According to GGA-PBEsol, ordered Sn0.5Ge0.25Si0.25O2 (#12) has a bulk elastic modulus of 225 GPa.

According to PET-OMAD-S (machine-learned potential), ordered ZrSe0.5S0.5 (#74) has a bulk elastic modulus of 100 GPa.

At the PET-OMat-S (machine-learned potential) level, AsCu3Se4 (#215) shows a bulk elastic modulus of 64 GPa.

At the MACE-MPA-0 (machine-learned potential) level, the Co-Ir compound Co5Ir (#12) shows a bulk elastic modulus of 219 GPa.

At the GGA-PBEsol level, the Os-Ni compound OsNi5 (#65) shows a bulk elastic modulus of 262 GPa.

According to PET-OMat-S (machine-learned potential), ordered Mo0.5W0.5O3 (#2) has a bulk elastic modulus of 39 GPa.

According to HSE, the Zr-Ni-In-Ga compound Zr6NiInGa (#174) has a bulk elastic modulus of 113 GPa.

According to GGA-PBEsol, lanthanum tin phosphide (LaSnP2) (#123) has a bulk elastic modulus of 73 GPa.

At the HSE level, nickel palladium oxide (Ni2PdO4) (#65) (remark: not the ground state) shows a bulk elastic modulus of 145 GPa.

According to GGA-PBEsol, barium tin arsenide (BaSnAs) (#11) (remark: doubtful: it relaxed to a cell whose proportions differ from the given one's by over 8%) has a bulk elastic modulus of 36 GPa.

At the DFT-LDA level, ordered Na0.5Li0.5O (#194) shows a bulk elastic modulus of 76 GPa.

At the PET-OMAD-S (machine-learned potential) level, Ti6PdSb2 (P-62m) shows a bulk elastic modulus of 124 GPa.

According to PET-OMat-S+D3(BJ) (machine-learned potential), scandium yttrium oxide (ScYO4) (#8) has a bulk elastic modulus of 163 GPa.

At the PET-MAD-S 1.6+D3(BJ) (machine-learned potential) level, Al3NP2 (P3m1) shows a bulk elastic modulus of 100 GPa.

According to GGA-PBEsol, Zr4Ti3VAs4 (C2/m) has a bulk elastic modulus of 154 GPa.

At the GGA-PBEsol level, the Zr-W compound Zr4W (#87) shows a bulk elastic modulus of 106 GPa.

At the rVV10 level, tin molybdenum telluride (SnMoTe4) (#59) shows a bulk elastic modulus of 35 GPa.

At the GGA-PBEsol level, Ga2AlP2As (Imm2) shows a bulk elastic modulus of 80 GPa.

According to GGA-PBEsol, gallium aluminum antimonide (GaAl2Sb3) (#156) has a bulk elastic modulus of 53 GPa.

According to PET-OMAD-S (machine-learned potential), gold gallium aluminum arsenide (AuGa2AlAs4) (#121) has a bulk elastic modulus of 68 GPa.

According to PET-OMat-S (machine-learned potential), GeIrSi3V3 (#146) has a bulk elastic modulus of 178 GPa.

At the GGA-PBEsol level, Cd4SO3 (P-43m) shows a bulk elastic modulus of 91 GPa.

At the GGA-PBEsol level, the Ag-Zn compound Ag2Zn3 (#166) shows a bulk elastic modulus of 111 GPa.

According to GGA-PBEsol, barium copper silicide (BaCuSi2) (#166) has a bulk elastic modulus of 71 GPa.

According to GGA-PBEsol, Ag2S3Si (#36) has a bulk elastic modulus of 64 GPa.

At the GGA-PBEsol level, PdIr7Si4 (I-42m) shows a bulk elastic modulus of 263 GPa.

At the GGA-PBEsol level, S3Se2TeZn6 (#5) shows a bulk elastic modulus of 68 GPa.

According to PET-OMAD-S (machine-learned potential), zirconium molybdenum silicide (ZrMoSi2) (#25) has a bulk elastic modulus of 146 GPa.

According to GGA-PBEsol, niobium nickel silicide (NbNiSi) (#129) has a bulk elastic modulus of 219 GPa.

At the MACE-MPA-0 (machine-learned potential) level, LaYMn2Ru2P4 (C222) shows a bulk elastic modulus of 116 GPa.

According to rVV10, HfTiPtS6 (P3m1) has a bulk elastic modulus of 44 GPa.

According to rev-vdW-DF2, ordered AlP0.2As0.8 (#119) has a bulk elastic modulus of 71 GPa.